Simulation summary

We ran N12 on CaYZn4 in F-43m, No. 216 and found that its density of states within about 0.2 eV of the Fermi energy is 0.448 states/eV per atom.